DFT results

Within r²SCAN molecular dynamics, the recoil ejection of ZrF2 from the surface of fluorinated monoclinic ZrO2(001) with 7.5 bridging F per nm² (single trajectory, E_recoil = 13.88 eV, ZrF2 with its bridging ligands kicked collectively along the outward normal, 4 Zr–O + 2 F–Zr bonds to the surface, Zr depth 1.14 Å below the top atom, cell area 1.07 nm², 0 K, leaving fragment = kicked atoms + ligands still attached − any lost) is found to have a drag-back force on the escaping fragment at 13.13 fs of 6.30 eV/Å, a drag-back force on the escaping fragment at 24.28 fs of 5.20 eV/Å, a drag-back force on the escaping fragment at 39.28 fs of 3.85 eV/Å, a drag-back force on the escaping fragment at 56.26 fs of 2.91 eV/Å, a drag-back force on the escaping fragment at 76.46 fs of 3.91 eV/Å and a drag-back force on the escaping fragment at 102.79 fs of -0.63 eV/Å. Within r²SCAN molecular dynamics, the recoil ejection of HfF from the surface of fluorinated monoclinic HfO2(-111) at a coverage of 18.3 F nm⁻² (single-trajectory MD, 13.84 eV recoil of the whole HfF group along the outward surface normal, 3 Hf-O and 4 Hf-F bonds to the surface, Hf 1.78 Å below the highest atom, 1.31 nm² cell, 0 K, departing fragment including ligands taken along by the kicked atoms and excluding any that broke off) is found to have a drag-back force on the escaping fragment at 15.17 fs of 4.06 eV/Å, a drag-back force on the escaping fragment at 31.23 fs of 4.11 eV/Å, a drag-back force on the escaping fragment at 47.73 fs of 4.20 eV/Å, a drag-back force on the escaping fragment at 64.85 fs of 4.59 eV/Å, a drag-back force on the escaping fragment at 85.85 fs of 2.37 eV/Å and a drag-back force on the escaping fragment at 112.85 fs of 1.55 eV/Å. The recoil ejection of In from the surface of initially bare amorphous InGaZnO4, then modified (O replaced by 2 F: 7.7 per nm²) (kick along the outward normal to the In atom, which has 2 In-O and 4 In-F bonds to the surface and lies 1.78 Å below the highest atom, 1.16 nm² cell at 0 K, one trajectory after a recoil of 8.822 eV, the departing fragment being the kicked atoms with any ligands that hung on them, less any that have broken away) was studied in r²SCAN molecular dynamics (remark: may be off, as the trajectory didn't conserve energy well; a learned potential made the glass), where its drag-back force on the escaping fragment at 14.87 fs equals 4.36 eV/Å, its drag-back force on the escaping fragment at 31.3 fs equals 3.84 eV/Å, its drag-back force on the escaping fragment at 49.3 fs equals 3.60 eV/Å, its drag-back force on the escaping fragment at 70.3 fs equals 2.86 eV/Å, its drag-back force on the escaping fragment at 106.3 fs equals 1.28 eV/Å and its drag-back force on the escaping fragment at 166.31 fs equals -2.00 eV/Å.